First-principles data

Formula & Space group & System & Theory & Result \\
\hline
LaY4Ag & P4/mmm & Cu substituting for Ag, 1 in 4 & r²SCAN & lattice parameter along the a axis 3.596 Å; lattice constant c 14.29 Å; mean dopant-site bond length (CN = 8) 3.069 Å; change in cell volume per atom -0.468 % \\
germanium(IV) sulfide (GeS$_2$) & Pc & Ru substituting for Ge (site 5 of 6), 1 in 12 & GGA-PBEsol & lattice parameter along the a axis 6.869 Å; unit-cell parameter b 22.76 Å; lattice constant c 6.774 Å; change in cell volume per atom 0.059 % \\
Ba$_3$Sc$_2$HfO$_9$ & P$\bar{3}$m1 & - & r²SCAN & lattice parameter along the a axis 5.910 Å; lattice constant c 7.252 Å \\
TaNbP$_2$ & Pc & - & r²SCAN & lattice parameter along the a axis 4.712 Å; unit-cell parameter b 4.712 Å; lattice constant c 6.173 Å \\
PbSi$_3$ & P$\bar{4}$m2 & In substituting for Pb, 1 in 8 & r²SCAN & lattice parameter along the a axis 4.050 Å; lattice constant c 5.901 Å; mean dopant-site bond length (CN = 4) 2.564 Å; change in cell volume per atom -0.469 % \\
MgMnSi & P4/nmm & - & GGA-PBEsol & lattice parameter along the a axis 3.785 Å; lattice constant c 6.328 Å; ρ$_{calc}$ 3.932 g cm⁻³; nearest-neighbor distance averaged over all atoms 2.499 Å; shortest nearest-neighbor distance 2.363 Å \\
CrTiZrN$_3$ & I4mm & - & r²SCAN & lattice parameter along the a axis 3.109 Å; lattice constant c 12.94 Å \\
ZnTa$_2$N$_4$ & Fd$\bar{3}$m & S substituting for N, 1 in 32 & r²SCAN & lattice parameter along the a axis 8.775 Å; mean dopant-site bond length (CN = 4) 2.425 Å; change in cell volume per atom 1.630 % \\